## VMoGe4 [C2/m]
DFT-r2SCAN results
B_0: 149 GPa

## Ni6MoV [Pmm2]
DFT-r2SCAN results
ε′(633 nm): 4.9
optical dielectric constant (imaginary part, 633 nm): 49

## Al2Ni2La [P4/nmm]
DFT-r2SCAN results
mass density: 5.85 g/cc

## IrSrO3 [C2/c]
DFT-r2SCAN results
magnetization: 0.19 T
P(E_F): -90 %

## double perovskite cesium sodium iron chloride
r²SCAN+U+rVV10 results
magnetic ordering temperature in the mean-field approximation: 11 K
T_CW: -34 K
magnon bandwidth: 2.3 meV
maximum spin wave speed c_max: 1.8 km s⁻¹

## BaCuAmS3 [Cmcm]
DFT-r2SCAN results
theoretical E_g: 0.00 eV

## Pr2SnS5 [Pbam]
DFT-r2SCAN results
m_h* (∥ a): 0.59 m₀
hole eff. mass (c direction): 0.68 m₀
hole eff. mass (b direction): 1.8 m₀

## NaCm2F8 [C2/m]
DFT-r2SCAN results
magnitude of the Cm spin magnetic moment with spin-orbit coupling: 5.84 Bohr magnetons
spin contribution to the total magnetic moment with SOC: 12.65 μB per formula unit

## Sc3Cu3Ga8 [Immm]
DFT-r2SCAN results
3d-projected electron count per Sc site in the occupied bands: 1.9
occupied Sc 3d band center relative to the Fermi level: -2.15 eV
3d-projected electron count per Cu site in the occupied bands: 9.7
occupied Cu 3d band center relative to the Fermi level: -3.75 eV
4s-projected electron count per Ga site in the occupied bands: 1.0
occupied Ga 4s band center relative to the Fermi level: -7.38 eV

## Al4CuPd3 [P4/mmm]
DFT-r2SCAN results
spectral reflectance R(λ) at 450 nm: 46 %
spectral reflectance R(λ) at 550 nm: 43 %
spectral reflectance R(λ) at 633 nm: 57 %
spectral reflectance R(λ) at 650 nm: 62 %

## CuTlIF2 [P2_1/m]
DFT-r2SCAN results
formation energy per atom: -1.35 eV/atom

## Ir2Ca2Ge2B [C2/m]
DFT-r2SCAN results
spectral reflectance R(λ) at 450 nm: 41 %
spectral reflectance R(λ) at 550 nm: 40 %
spectral reflectance R(λ) at 633 nm: 38 %
spectral reflectance R(λ) at 650 nm: 38 %

## Cu4Sr2GeAs3 [P-4m2]
DFT-r2SCAN results
4s-projected electron count per As site in the occupied bands: 1.7
occupied As 4s band center relative to the Fermi level: -11.22 eV
4p-projected electron count per As site in the occupied bands: 4.3
occupied As 4p band center relative to the Fermi level: -3.31 eV

## SnCdCu2Te3Se [Cm]
r²SCAN+rVV10 results
electric field gradient (EFG) V_zz at tin nuclei: 2.47 ×10²¹ V/m²
η of the EFG at Sn: 0.23
electric field gradient (EFG) V_zz at selenium nuclei: 22.0 ×10²¹ V/m²
η of the EFG at Se: 0.26

## Ir2RhCoLa6 [R3]
DFT-r2SCAN results
spectral reflectance R(λ) at 450 nm: 49 %
spectral reflectance R(λ) at 550 nm: 48 %
spectral reflectance R(λ) at 633 nm: 49 %
spectral reflectance R(λ) at 650 nm: 50 %

## NbV4Sn [F-43m]
DFT-r2SCAN results
magnetization: 0.14 T
P(E_F): 15 %

## Ba2AgTe [Cmcm]
r²SCAN+rVV10 results
ε′(633 nm): 2.4
optical dielectric constant (imaginary part, 633 nm): 5.8

## VBiAgO5 [C2/c]
DFT-r2SCAN results
interband imaginary permittivity ε″ at 3 eV: 3.0
interband imaginary permittivity ε″ at 5 eV: 5.2

## AlGa2Zr6 [P-62m]
DFT-r2SCAN results
4d-projected electron count per Zr site in the occupied bands: 3.0
occupied Zr 4d band center relative to the Fermi level: -1.23 eV
4s-projected electron count per Ga site in the occupied bands: 1.2
occupied Ga 4s band center relative to the Fermi level: -6.34 eV
4p-projected electron count per Ga site in the occupied bands: 2.5
occupied Ga 4p band center relative to the Fermi level: -1.79 eV

## IrFe3Hf2 [R-3m]
DFT-r2SCAN results
mean Hf Bader volume: 14.1 Å^3
mean Fe Bader volume: 13.5 Å^3
mean Ir Bader volume: 22.3 Å^3

## C24H16Cu2FeI4N8 [P-1]
r²SCAN+rVV10 results
electron effective mass along c: 1.1 m₀
m_e* at 16° from [1−10]: 7.4 m₀
m_e* at 20° from [110]: 13 m₀

## Rb3TlOs2O8 [P-3m1]
DFT-r2SCAN results
formation energy per atom: -1.35 eV/atom

## Sr7TiN6 [Pbcn]
DFT-r2SCAN results
electric field gradient (EFG) V_zz at titanium nuclei: 2.06 ×10²¹ V/m²
η of the EFG at Ti: 0.14
magnitude of the Ti quadrupole coupling constant: 12.3 MHz
maximum titanium nuclear quadrupole resonance (NQR) frequency: 2.63 MHz

## La3CsCCl6 [C2/m]
r²SCAN+rVV10 shifted to the HSE06 gap results
long-wavelength refractive index: 2.72
ion-clamped dielectric constant: 7.38
refractive index n (λ = 589 nm): 1.93
double refraction at long wavelengths: 0.936
birefringence at a wavelength of 589 nm: 0.783
direct absorption edge (α = 1 μm⁻¹): 0.86 eV